LiSrI3 (P3m1) / r2SCAN+rVV10 / volume 40 Å³/atom